Q: What does PBE+SOC give for Ga₃AlO₆ (space group Cm, No. 8) (under biaxial strain of +0.5% in the (100) plane)?
A: The electron effective mass m* is 0.26 m0.

Q: What does r2SCAN+D3(BJ) give for CuAu-ordered Ga₂AsP (space group P-4m2, No. 115) (under biaxial strain of -4.5% in the (001) plane)?
A: The electron effective mass m* is 0.34 m0.

Q: What does mBJ give for Sn₄SiGe₃N₈ (space group P1, No. 1)?
A: The electron effective mass m* is 0.52 m0.

Task: estimate the WC result for BST 50/50 (space group Cm, No. 8) ([100], [010] shear strain component = +3%).
Answer: electron effective mass m* 0.59 m0